DFT-PBE run on Ni2GeSi(110) surface in Pmm2, 4.6 Å slab finished: mean nearest-neighbour distance = 2.349 angstrom, slab thickness between the outermost nuclei = 2.662 angstrom, shortest interatomic contact = 2.312 angstrom
DFT-PBE run on WMo3(110) surface in Cmme, 6.5 Å slab finished: mean nearest-neighbour distance = 2.610 angstrom, slab thickness between the outermost nuclei = 4.885 angstrom, shortest interatomic contact = 2.566 angstrom